{"formula": "Mg3As2", "sg": "Pn-3m", "case": "+2.4% biaxial strain in the (001) plane", "xc": "PBEsol", "lowest optical-branch frequency at the BZ center (negative for an imaginary mode) [cm⁻¹]": -46.42}